Calculations on Co<sub>5</sub>IrSc<sub>6</sub> (Cmmm) with HSE06 yield a density of states within about 0.4 eV of the Fermi level of 0.308 states/eV per atom, a spin polarisation near the Fermi level of -2.67 % and a largest spin moment on one atom of 1.351 μB.
Calculations on CuPtFe (Imm2) (spins 120° spiral) with WC yield a density of states within about 0.4 eV of the Fermi level of 0.865 states/eV per atom, a largest spin moment on one atom of 2.905 μB and an energy relative to the parallel start of 178.3 meV per Fe atom.
Calculations on CoPtIr2Ge2Si6 (Pm) (-3% biaxial strain in the (001) plane) with r²SCAN+SOC yield a density of states within about 0.4 eV of the Fermi level of 0.271 states/eV per atom, an energy relative to the unstrained cell of 12.12 meV/atom and a mean in-plane stress, positive in tension of -3.939 GPa.
Calculations on Pt<sub>8</sub>SbP<sub>2</sub> (C2/m) with PBEsol yield a density of states within about 0.4 eV of the Fermi level of 0.420 states/eV per atom.
With PBEsol, we obtain for L10 GaMn (P4/mmm) (+2% uniaxial strain along [110]) (remark: not the ground state) a density of states within about 0.4 eV of the Fermi level of 1.285 states/eV per atom, a largest spin moment on one atom of 2.208 μB, an energy relative to the unstrained cell of -5.815 meV/atom and a uniaxial stress, positive in tension of -0.595 GPa.
Calculations on Al<sub>12</sub>NiCo<sub>3</sub>Ta<sub>8</sub> (R-3m) (at 10 GPa) with TASK yield a density of states within about 0.4 eV of the Fermi level of 0.636 states/eV per atom.
With OFR2, we obtain for Pd<sub>4</sub>Nb<sub>3</sub>Si<sub>4</sub> (Immm) a density of states within about 0.4 eV of the Fermi level of 0.571 states/eV per atom.
Calculations on Mo<sub>3</sub>TiSSe<sub>7</sub> (Pm) with r2SCAN yield a density of states within about 0.4 eV of the Fermi level of 0.353 states/eV per atom.
Calculations on PtMo<sub>2</sub>ReTe<sub>8</sub> (P2/m) with optB88-vdW yield a density of states within about 0.4 eV of the Fermi level of 0.923 states/eV per atom.
With OFR2, we obtain for Pt<sub>3</sub>SeS<sub>3</sub>Te<sub>2</sub> (P3m1) (P3m1 order with 0% unlike pairs) a density of states within about 0.4 eV of the Fermi level of 0.284 states/eV per atom.
Calculations on Zr<sub>2</sub>HfS<sub>2</sub>Te<sub>3</sub>Se (P1) with r²SCAN+D3(BJ) yield a density of states within about 0.4 eV of the Fermi level of 0.170 states/eV per atom and an energy relative to the Cm order with 44% unlike pairs of -5.321 meV/atom.
With r²SCAN+D3(BJ), we obtain for W<sub>3</sub>TaS<sub>5</sub>Se<sub>3</sub> (Cm) (+2% biaxial strain in the (100) plane, other dimensions held) a density of states within about 0.4 eV of the Fermi level of 0.226 states/eV per atom, an energy relative to the unstrained cell of 12.30 meV/atom and a mean in-plane stress, positive in tension of 5.071 GPa.
With TASK, we obtain for Pt4CoCuAl6 (I4/mmm) (+1% biaxial strain in the (001) plane) a density of states within about 0.4 eV of the Fermi level of 0.310 states/eV per atom.
Calculations on FeIr3 (Pm-3m) (+1.6% uniaxial strain along [001], other dimensions held) with LDA yield a density of states within about 0.4 eV of the Fermi level of 1.123 states/eV per atom and a largest spin moment on one atom of 2.246 μB.
With BEEF-vdW, we obtain for Ni<sub>8</sub>Co<sub>2</sub>Ir (C2/m) a density of states within about 0.4 eV of the Fermi level of 1.298 states/eV per atom, a spin polarisation near the Fermi level of -50.88 % and a largest spin moment on one atom of 1.757 μB.
With r²SCAN+D3(BJ), we obtain for V<sub>2</sub>SnS<sub>6</sub> (C2/m) (spins alternating (010) planes) (remark: doubtful: the average over energy may be far from the value at the Fermi level itself, and can even change the other way) a density of states within about 0.4 eV of the Fermi level of 0.484 states/eV per atom.
With SOGGA11, we obtain for ZrTiIr4Cu2 (P4/mmm) a density of states within about 0.4 eV of the Fermi level of 0.738 states/eV per atom.
With MS1, we obtain for MgIr2N6 (Cmmm) a density of states within about 0.4 eV of the Fermi level of 0.488 states/eV per atom.
With MS1, we obtain for AgCo<sub>2</sub>S<sub>4</sub> (Fd-3m) (at 2.5 GPa) a density of states within about 0.4 eV of the Fermi level of 0.406 states/eV per atom.
With OFR2, we obtain for ordered Zr<sub>0.5</sub>Ti<sub>0.5</sub>B (P2<sub>1</sub>/c) a density of states within about 0.4 eV of the Fermi level of 0.581 states/eV per atom.
With vdW-DF-cx, we obtain for Ba3Ta2CrO9 (P-3m1) a density of states within about 0.4 eV of the Fermi level of 0.147 states/eV per atom, a spin polarisation near the Fermi level of -67.71 % and a largest spin moment on one atom of 2.254 μB.
With SG4, we obtain for NiP (Pnma) (on the lattice of RuP) a density of states within about 0.4 eV of the Fermi level of 0.577 states/eV per atom.
With PBEsol, we obtain for Al<sub>8</sub>Fe<sub>4</sub>Hf (I4/mmm) (at 5 GPa) a density of states within about 0.4 eV of the Fermi level of 0.529 states/eV per atom, a spin polarisation near the Fermi level of -13.50 %, a largest spin moment on one atom of 1.198 μB, a magnetocrystalline anisotropy (positive for an easy axis) of -0.108 meV/atom, a magnetocrystalline anisotropy per volume (positive for an easy axis) of -1.314 MJ/m³ and an orbital moment of the most magnetic element of 0.028 μB.
With PBEsol, we obtain for Al<sub>7</sub>Cu<sub>4</sub>Co (Cmm2) (at 16 GPa) a density of states within about 0.4 eV of the Fermi level of 0.376 states/eV per atom.